First-principles data

Calculations on the TiMoN2 (100) surface [P4/mmm] (outermost layer a half layer of MoN, subsurface TiN) with r2SCAN yield a Mo surface-atom displacement along the outward normal, referenced to the slab center of -0.42 Å and a N surface-atom displacement along the outward normal, referenced to the slab center of -0.19 Å. Calculations on a random substitutional alloy of Sc2S2.25Se0.75 [Fddd] with r2SCAN yield a heat of formation of -2.13 eV/atom.